DFT results

DFT (r2SCAN) run on amorphous In-Ga-Zn oxide (In:Ga:Zn = 3:1:1), O atom (bonded to 2 In and 1 Ga; 3.28 Å from the defect) at an O vacancy (charge +2; the missing O was bonded to 2 In, 1 Ga and 1 Zn; nearest metals Zn at 2.1 Å, In at 2.5 Å, In at 2.5 Å, Ga at 2.7 Å and In at 3.5 Å) (remark: such values missed their lab check; a learned potential made the glass; includes a lasting rearrangement of the glass) finished: ¹⁷O NMR quadrupolar coupling parameter C_Q = 2.92 MHz, quadrupolar asymmetry parameter ηQ = 0.57
DFT (r2SCAN) run on amorphous InGaZnO_x (In/Ga/Zn molar ratio 1/3/2), O atom (bonded to 2 Ga and 2 Zn; 2.92 Å from the defect) at an O vacancy holding two H (charge +2; as one H on metal and a hydroxyl; the missing O was bonded to 1 In, 1 Ga and 2 Zn; nearest metals Ga at 1.7 Å, Zn at 2.1 Å, Zn at 2.3 Å, In at 2.8 Å and Ga at 3.5 Å) (remark: such values missed their lab check; a learned potential made the glass) finished: ¹⁷O NMR quadrupolar coupling parameter C_Q = 2.88 MHz, quadrupolar asymmetry parameter ηQ = 0.72
LAK on r²SCAN geometries run on amorphous InGaZnO_x (In/Ga/Zn molar ratio 4/2/3), O atom (bonded to 3 In and 1 Zn; 3.67 Å from the defect) at interstitial H (charge +1; as a hydroxyl; nearest metals Ga at 2.4 Å, In at 2.7 Å, Ga at 2.8 Å, In at 2.8 Å and In at 2.8 Å) (remark: such values missed their lab check; a learned potential made the glass) finished: ¹⁷O NMR quadrupolar coupling parameter C_Q = -2.10 MHz
HSE06 on r²SCAN geometries run on a-InZnO (In:Zn = 1:3), O atom (bonded to 3 In and 1 Zn; 3.74 Å from the defect) at an O vacancy holding two H (charge +2; as one H on metal and a hydroxyl; the missing O was bonded to 3 In and 1 Zn; nearest metals Zn at 2.1 Å, In at 2.1 Å, In at 2.2 Å, In at 2.7 Å and Zn at 2.8 Å) (remark: such values missed their lab check; a learned potential made the glass) finished: ¹⁷O NMR quadrupolar coupling parameter C_Q = -1.67 MHz
HSE06 on r²SCAN geometries run on amorphous InGaZnO4 (cooled at 270 K/ps), O atom (bonded to 1 In and 2 Ga; 1.62 Å from the defect) at an O vacancy (charge +2; the missing O was bonded to 2 In and 1 Ga; nearest metals Ga at 1.9 Å, In at 2.4 Å, In at 2.6 Å, Ga at 3.5 Å and Ga at 3.5 Å) (remark: such values missed their lab check; a learned potential made the glass) finished: ¹⁷O NMR quadrupolar coupling parameter C_Q = 4.41 MHz
HSE06 on r²SCAN geometries run on amorphous InGaZnO_x (In/Ga/Zn molar ratio 2/1/1), O atom (bonded to 1 In, 1 Ga and 2 Zn; 3.53 Å from the defect) at interstitial H (charge +1; as a hydroxyl; nearest metals Ga at 2.3 Å, In at 2.4 Å, Ga at 2.5 Å, Ga at 2.8 Å and In at 3.0 Å) (remark: such values missed their lab check; a learned potential made the glass) finished: ¹⁷O NMR quadrupolar coupling parameter C_Q = 3.31 MHz
DFT (r2SCAN) run on amorphous InGaZnO_x (In/Ga/Zn molar ratio 2/2/1), O atom (bonded to 4 In; to 3 In without the defect; 2.59 Å from the defect) at interstitial H (charge -1; as H on metal; nearest metals In at 1.8 Å, In at 2.0 Å, Ga at 2.8 Å, In at 3.1 Å and Zn at 3.2 Å) (remark: such values missed their lab check; a learned potential made the glass; usually not the lowest form at this charge) finished: ¹⁷O NMR quadrupolar coupling parameter C_Q = 2.16 MHz, quadrupolar asymmetry parameter ηQ = 0.61
DFT (r2SCAN) run on amorphous In-Ga-Zn oxide (In:Ga:Zn = 5:1:6), O atom (bonded to 1 In, 1 Ga and 2 Zn; 2.67 Å from the defect) at an O vacancy holding one H (charge +1; as H on metal; the missing O was bonded to 1 In, 1 Ga and 1 Zn; nearest metals Zn at 1.8 Å, Ga at 2.0 Å, In at 2.7 Å, Zn at 3.3 Å and Zn at 3.4 Å) (remark: such values missed their lab check; a learned potential made the glass) finished: ¹⁷O NMR quadrupolar coupling parameter C_Q = 3.60 MHz, quadrupolar asymmetry parameter ηQ = 0.52